a-In-Zn-O (cation ratio In:Zn = 1:2), In atom (bonded to 5 O; to 6 O without the defect; 2.71 Å from the defect) at an O vacancy (charge 0; the missing O was bonded to 3 In and 2 Zn; nearest metals Zn at 1.6 Å, In at 1.9 Å, In at 2.4 Å, Zn at 2.4 Å and In at 2.7 Å) by DFT-r2SCAN (remark: such values missed their lab check, which had only other elements; a learned potential made the glass; includes a lasting rearrangement of the glass) → quadrupole coupling C_Q of ¹¹⁵In -295 MHz, field-gradient asymmetry η 0.86
β-Si₃N₄, Al(Si)–C(N) pair, global-minimum configuration found for each charge state by DFT-r2SCAN (remark: one charge would lose its carrier to a band; not checked against measurements) → transition level above valence band (+1/0) -0.28 eV, pressure coefficient of the transition level's height above the valence band (+1/0) -1 meV/GPa, pressure coefficient of the transition level's depth below the conduction band (+1/0) 16 meV/GPa
an extra W atom in hydrogenated amorphous silicon carbonitride (SiCN:H) with 39% H, Fermi level at mid-gap by DD-PBE0 on r²SCAN geometries (remark: not checked against measurements; the glass is a bond-switching model; no lower charge was tried) → most stable charge state 0.00 e
a-Ga-Zn-O (cation ratio Ga:Zn = 2:1), O atom (bonded to 2 Ga and 1 Zn; 3.14 Å from the defect) at an O vacancy holding one H (charge +1; as H on metal; the missing O was bonded to 2 Ga and 1 Zn; nearest metals Ga at 1.6 Å, Zn at 2.4 Å, Ga at 2.4 Å, Ga at 3.1 Å and Ga at 3.1 Å) by DFT-r2SCAN (remark: not checked against measurements; a learned potential made the glass; without the cell's charged background, about 0.2 eV higher per unit of positive charge; with the core hole its sign may differ) → initial-state O 1s binding-energy shift (relative to its element's mean in the defect-free film) -0.46 eV, initial-state O 1s binding-energy shift (relative to the same atom without the defect) 0.18 eV
reaction Ir(EtCp)(cod)(g) + AlH3(N(CH3)3)(g) → IrAl(s) + cyclo[C(CHCH3)CHCHCHCH](g) + N(CH3)3(g) + 4 C2H4(g), cod: 1,5-cyclooctadiene by optB88-vdW//rev-vdW-DF2 (remark: this method missed its lab check, putting depositions too far uphill) → electronic reaction energy 0.43 eV, reaction free energy with each gas at 1 bar (200 °C) -3.09 eV, reaction free energy with each gas at 1 bar (300 °C) -3.80 eV, reaction free energy with each gas at 1 bar (400 °C) -4.50 eV
a-InGaZnO (In:Ga:Zn = 3:1:2), O atom (bonded to 1 In, 1 Ga and 2 Zn; 3.43 Å from the defect) at an O vacancy holding one H (charge +1; as H on metal; the missing O was bonded to 3 In and 1 Ga; nearest metals Ga at 1.9 Å, In at 2.2 Å, In at 2.3 Å, In at 2.7 Å and Zn at 3.0 Å) by DFT-r2SCAN (remark: such values missed their lab check; a learned potential made the glass) → quadrupole coupling C_Q of ¹⁷O -2.50 MHz, field-gradient asymmetry η 0.55
cubic rocksalt (B1) AlN with beryllium and tin substituting 4.17% and 4.17% of the cations, respectively, relaxed lattice parameters and positions (zero stress), one Al₄₄Be₂Sn₂N₄₈ SQS, no configurational averaging by HSE06 on r²SCAN+rVV10 geometries (remark: not checked against measurements) → highest filled level relative to the wurtzite phase's (aligned at the anions) 0.74 eV, lowest empty level relative to the wurtzite phase's (aligned at the anions) 1.00 eV
aqueous [Ti(C2H5O7P2)(OH)(H2O)3]⁻, octahedral, doublet, ligand bound by 2 phosphoryl O, protonated at alcohol O and phosphoryl O; ligand, in any protonation state: 1-hydroxyethane-1,1-diphosphonate by ωB97M-V/SMD//B3LYP-D4 with 12 explicit outer waters → total intrinsic atomic orbital charge on the outer waters -0.28 e
OH/H-terminated Si(100)-(2×1) (one of each per dimer, all OH on the same side of the dimer row), C atom (in a molecule with no bond to the surface; bonded to 3 H and C) of intact adsorbed EtCOOH, θ = 0.85 nm⁻² by PBEsol ΔSCF on r²SCAN+rVV10 geometries (remark: not checked against measurements; the surface is metastable, as it has a lower form; at best metastable, as a reacted form is lower) → core-level C 1s binding-energy shift (relative to C bonded to 3 H and C in gaseous EtCOOH) -1.07 eV
aqueous equilibrium [Ag(C2H4NO2)(H2O)2] + C2H4NO2⁻ ⇌ [Ag(C2H4NO2)2]⁻ + 2 H2O, ligand, in any protonation state: glycinate by ωB97M-V/SMD//B3LYP-D4 with 12 explicit outer waters (remark: this method missed its lab check; the method's mean absolute error on like measurements is 2.5 log units) → log10 of the binding constant at 25 °C 6.5, standard Gibbs energy of reaction at 25 °C -37.3 kJ/mol
an O dangling bond (backed by one Hf) near the interface of amorphous HfO2 on monolayer WSe2, 1.2 Å into the amorphous HfO2 from interface 1, total charge 0, reaction: O-H → bare O + H on a nearby anion by RPBE + transition-state theory with a kT/h prefactor (remark: one path at one site in one model; not checked against measurements) → log10 of the zero-point-corrected forward rate per second (at 125 °C) -7.2, log10 of the zero-point-corrected forward rate per second (at 400 °C) 1.2, log10 of the zero-point-corrected reverse rate per second (at 125 °C) 7.7, log10 of the zero-point-corrected reverse rate per second (at 400 °C) 10.1
CH₂NH₂_ads → CHNH₂_ads + H_ads on silicon-terminated Mo₅Si₃(110) by harmonic transition-state theory on r²SCAN+rVV10//rev-vdW-DF2 (remark: the same calculation in rev-vdW-DF2 missed its lab check on barriers) → log10 of the forward rate constant in s⁻¹ (200 °C) 4.2, log10 of the forward rate constant in s⁻¹ (300 °C) 5.6, log10 of the forward rate constant in s⁻¹ (400 °C) 6.6, log10 of the backward rate constant in s⁻¹ (300 °C, per site at unit coverages) 4.1
H2 adsorbed on Mo(321) precovered with 2.4 (Cp) per nm², 1.67 nm² cell by r²SCAN+rVV10//rev-vdW-DF2 (remark: the same calculation in rev-vdW-DF2 missed its lab check on clean surfaces; the layer has a lower arrangement that the search missed) → adsorption energy (negative if bound) -0.56 eV
α-cristobalite SiO₂(101) terminated by 4.9 non-geminal single silanol groups per nm², reaction O-AlEt2* + O3 → O-AlEt(CH2CH2-OOOH)* (oxidant's insertion; following O-H* + AlEt3 → O-AlEt2* + C2H6; the grafted Al is bonded to one O and one OH of the surface), in-plane supercell area 1.63 nm² by transition-state theory on rev-vdW-DF2//r²SCAN+rVV10 (remark: not checked against measurements; a higher saddle may lie on the way; a lower path may exist; a spin crossing wasn't calculated; a structure isn't fully relaxed; an electron probably moves on adsorption; its electronic state is in doubt; one determinant describes ozone poorly; the surface has already gained unpaired spins) → log10 of the rate constant of crossing the barrier in s⁻¹ (from the adsorbed state, 100 °C) 3.6, log10 of the rate constant of crossing the barrier in s⁻¹ (from the adsorbed state, 200 °C) 5.2, log10 of the rate constant of crossing the barrier in s⁻¹ (from the adsorbed state, 300 °C) 6.3, log10 of the rate constant of crossing the barrier in s⁻¹ (from the adsorbed state, 400 °C) 7.0
α-Al₂O₃ (R3̄c), Hf(Al)–Hᵢ pair, charge +1, spin 1/2, about C1 symmetry, nucleus: O with 3 Al at 1.85 to 2.00 Å and 1 Hf at 1.99 Å, 2.33 Å from the atom with the most spin by DFT-HSE06 (remark: this charge is never the stable one) → isotropic ¹⁷O hyperfine coupling a -3.44 MHz, axial ¹⁷O hyperfine coupling b (A∥ = a + 2b) -4.13 MHz, quadrupole coupling eQVzz/h of ¹⁷O 2.40 MHz, field-gradient asymmetry η 0.84, net spin on the atom (in its Voronoi cell) 0.022 electrons, net s spin on the atom (in its PAW sphere) 0.001 electrons
ordered Hf₀.₅Zr₀.₅O₂ (Pc), Ti(Hf), μ_tot(q = +2) = 2 μB, μ_tot(q = +1) = 1 μB by HISS (remark: the same atoms are lower as another defect; the host itself traps this carrier about as well; this method missed its lab check) → transition level above valence band (+2/+1) 0.93 eV, transition level below conduction band (+2/+1) 5.57 eV
gas-phase dissociative electron attachment e⁻ + Zr(OMe)4(NCMe) → Zr(OMe)3(NCMe) + OCH3⁻, NCMe: acetonitrile by r²SCAN-D4//ωB97X-D3(BJ) (remark: not checked against measurements) → thermochemical threshold energy at 0 K 2.43 eV
a-In-Ga-O (cation ratio In:Ga = 1:1), O atom (neighbours Ga at 1.80 Å (which has 4 O), In at 2.07 Å (6 O), In at 2.20 Å (4 O); 2.87 Å from the defect) at an O vacancy with one H 2.6 Å away (charge -1; as H on metal; the missing O was bonded to 2 In and 1 Ga; the metals nearest to the vacant site are Ga at 1.6 Å, In at 1.9 Å, In at 2.0 Å, Ga at 3.6 Å and In at 3.7 Å) by r²SCAN ΔSCF (remark: not checked against measurements; a learned potential made the glass; metals trap two of the electrons, and in HSE06 such forms are almost never as stable as charge +1; without the cell's charged background, about 0.2 eV higher per unit of positive charge) → core-level O 1s binding-energy shift (relative to its element's mean in the defect-free film) 0.15 eV
clean rutile TiO₂(110) surface, etch step *Ti + *OH + HF(g) → *Ti-F + H2O(g) (HF turning OH into H2O; once the site has reacted with 1 HF), 1.15 nm² slab cell by RPBE//r²SCAN+rVV10 (remark: not checked against measurements; a better way to the gas may need less; no saddle was found; sensitive to the slab's thickness) → overall barrier (largest rise from any state to a later one, desorption included) 0.74 eV
N vacancy with added H near the interface of SiO₂ on the polar faces of GaN, 1.3 Å into the GaN from its (0001) gallium-face interface with SiO₂ (interface 1) by DFT-HSE06 (remark: one site in one model; the defect moves or rebonds away from this site; includes a wider rearrangement of the stack; an unsure charge correction; the passivant doesn't stay bonded at the defect; its depth differs with its charge; not checked against measurements) → binding energy (positive if bound) relative to interstitial H 4.8 Å into the GaN (Fermi level at the VBM of GaN) 0.23 eV
a-In-Ga-O (cation ratio In:Ga = 2:1), In atom (neighbours O at 2.12, 2.13, 2.20, 2.29, 2.31 and 2.46 Å; nearest metal Ga at 3.15 Å; 2.14 Å from the defect) at an O vacancy (charge +1; the missing O was bonded to 2 In and 1 Ga; nearest metals Ga at 1.8 Å, In at 2.1 Å, In at 2.3 Å, In at 3.2 Å and Ga at 3.3 Å) by LAK on r²SCAN geometries (remark: a learned potential made the glass; the structure isn't a minimum in HSE06; it may ionize in a larger cell; this form is never the stable one in HSE06) → net s spin on the atom (in its PAW sphere) 0.023 electrons, net p spin on the atom (in its PAW sphere) 0.016 electrons, net d spin on the atom (in its PAW sphere) 0.004 electrons
titanium-doped tetragonal-phase ZrO₂ (P42/nmc), doping level 12.5% of cation sites, coherent with the (001) plane of the polar phase at -2% biaxial strain, in its own most stable orientation, one SQS supercell (Zr₂₈Ti₄O₆₄) by DFT (LDA) (remark: the same calculation in r2SCAN+rVV10 missed its lab check) → energy relative to the polar Pca21 film 3.9 meV per formula unit
the transition state of the gas-phase ligand exchange SiBr4 + In(CH3)3 → SiBr3CH3 + In(CH3)2Br, singlet path by ωB97X-D3(BJ) → Si-Br distance (breaking bond) 2.28 Å, Si-Br Mayer bond order (breaking bond) 0.98, In-C distance (breaking bond) 2.27 Å, In-C Mayer bond order (breaking bond) 0.63, Si-C distance (forming bond) 2.50 Å, Si-C Mayer bond order (forming bond) 0.44
surface step cod* → cyclo[CCH₂CH₂CHCHCH₂CH₂CH]* + H* on Ir(100), cod: 1,5-cyclooctadiene by RPBE//rev-vdW-DF2 → activation barrier from the adsorbed reactant 0.60 eV, energy of the transition state relative to the gas-phase reactant -0.22 eV